Calculated properties

a free-standing (011) film of 8 cation layers cut from polar orthorhombic (Pca21) ZrO2, polar axis c, with 3 H2O taken up on each face per 38 Å² cell by PBEsol on r2SCAN+rVV10 geometries (remark: not checked against measurements; sensitive to the arrangement of H) => vacuum level at the polarization's positive face minus that at its negative face -1.85 eV
substrate-free HfO₂ film with a thickness of 8 cation layers, cut parallel to the (011) plane of the polar Pca21 crystal, polar axis c, 1×2 cell, with 1 × (OH⁻ added on the positive face and H⁺ added on the negative face) per 74 Å² cell by PBEsol on r2SCAN+rVV10 geometries (remark: not checked against measurements; sensitive to the arrangement of H) => vacuum level at the polarization's positive face minus that at its negative face -0.48 eV
substrate-free Hf₀.₅Zr₀.₅O₂ film with a thickness of 6 cation layers, cut parallel to the (001) plane of the polar Pca21 crystal, polar axis c, Hf and Zr in alternate planes, with 1 × (O replaced by N on the positive face and H⁺ added on the negative face) per 26 Å² cell by r2SCAN+rVV10 (remark: not checked against measurements; sensitive to the arrangement of H) => vacuum level at the polarization's positive face minus that at its negative face 1.52 eV